Crystal	Case	Theory	Remark	Result
GaN(101̄0) with NH₂ and H coadsorbed one per site on all first-layer Ga and N atoms respectively	band of the antisymmetric deformation of CH3 bonded to Si (6 modes per cell) at the reacting site after the step N-H* + SiMe3(NMe2) → N-SiMe3* + HNMe2, slab model with a cell area of 1.0 nm²	r2SCAN+rVV10	not checked against measurements; the product may have lower forms	out-of-plane IR intensity per cell 11 km/mol
Si–N bond cleavage by aqueous OH⁻ in the silicon nitride cluster model SiF₃-N(SiH₃)₂	6 additional explicit waters, etchant concentration 1 mol/L, associative mechanism, alternative to the lowest-energy path located	ωB97M-V/C-PCM//B3LYP-D4	this method missed its lab check; rough, as a constrained structure stands in for a saddle; ωB97M-V's Si-N barriers are far below those from measured etch rates	ΔG‡ at 25 °C (maximum rise in G from the reactants or any prior minimum) 82.9 kJ/mol
SiI₃N(CH₃)₂* → SiI₂N(CH₃)₂* + I* on the Mo/Si-terminated (110) surface of tetragonal MoSi₂	-	RPBE//rev-vdW-DF2	only an estimate, as no saddle converged; further bonds break past the saddle	activation energy (Ea) relative to the adsorbed reactant state 0.15 eV; Ea,app (from the gas-phase reactant) -0.91 eV
titanium-doped Hf₀.₅Zr₀.₅O₂ in the polar Pca2_1 phase, Ti on 12.5% of cation sites	film orientation (111), biaxial strain -2%, one Hf₁₄Zr₁₄Ti₄O₆₄ SQS, switching path: uniform, via tetragonal	PBEsol	the same calculation in r2SCAN+rVV10 missed its lab check; the tetragonal structure is distorted; real films switch at far lower fields	ideal coercive field from the steepest point of the switching energy profile, forward 9.4 MV/cm; intrinsic coercive field from the maximum slope of the switching path, backward 9.4 MV/cm
clean Ta(110) surface	C atom (in C3H7O; bonded to H, O and 2 C) of reacted iPrOH (split into C3H7O (on Ta) and H (on Ta)), adsorbate coverage of 0.81 per nm²	r2SCAN ΔSCF on r2SCAN+rVV10 geometries	other products may be lower	binding energy of the C 1s photoemission line (zero at the Fermi level, calibrated using one measured line) 286.42 eV
a-InGaZnO₄ terminated by OH at an areal density of 6.9 nm⁻²	band of the O-H stretch of weakly hydrogen-bonded OH bonded to Ga (one mode per cell) at the reacting site before the step O-H* + HfCl4 → O-HfCl3* + HCl, slab model with a cell area of 1.2 nm²	PBEsol	not checked against measurements; one small patch, and a learned potential made the glass	out-of-plane IR intensity per cell 0.0 km/mol
gaseous InCp	name: (cyclopentadienyl)indium	G0W0@ωB97X-D3(BJ)//ωB97X-D3(BJ)	not checked against measurements	ionization energy of occupied level 8, counted from the highest, degenerate levels grouped 22.2 eV; ionization energy of occupied level 9, counted from the highest, degenerate levels grouped 23.6 eV; ionization energy of occupied level 10, counted from the highest, degenerate levels grouped 23.6 eV; ionization energy of occupied level 11, counted from the highest, degenerate levels grouped 26.7 eV
SnSSe-on-SnSe₂ bilayer, with the SnSSe layer ordered Se-Sn-S upward, going from AbC AbC to AbC BcA stacking by sliding	anion positions in capital letters, lowest plane first, strained to remove the lattice mismatch	optB86b-vdW	not checked against measurements	in-plane lattice constant 3.789 Å; change in the electrostatic potential step (top vacuum minus bottom vacuum) 1.3 mV; 2D ferroelectric polarization (half the magnitude of the out-of-plane dipole change per area on switching) 0.006 pC/m